Calculated properties

crystal; system; functional; remark; result
NH2- and NH-covered beta-phase Si3N4(0001) (6.0 and 6.0 per nm², respectively); "N atom (in ClH3NSi; bonded to 2 H and Si; accepting an H bond from N) of the adsorbed product of the step N-SiHCl2* + NH3 → N-SiHCl(NH2)* + HCl (earlier: SiHCl3 binds at N-H and loses Cl as HCl), surface concentration Γ = 0.67 nm⁻²"; PBEsol ΔSCF on r2SCAN+rVV10 geometries; "its lab check passed, but had no case like this; the product may have lower forms"; "core-level N 1s binding energy (from the vacuum level of the adsorbate-free surface, calibrated to one measured line) 403.38 eV; core-level N 1s binding-energy shift (relative to the substrate's own line) 2.82 eV"
α-quartz SiO2(0001) with a geminal silanol density of 9.7 nm⁻²; "N atom (in C8H26N4Sn; bonded to H, 2 C and Sn) of reacted Sn(NMe2)4 (turned into C8H26N4Sn (with H2 from the slab, on O)), surface concentration Γ = 0.70 nm⁻²"; HSE06 ΔSCF on r2SCAN+rVV10 geometries; "its lab check passed, but had no case like this; other products may be lower"; core-level N 1s binding energy (from the vacuum level of the adsorbate-free surface, calibrated to one measured line) 406.35 eV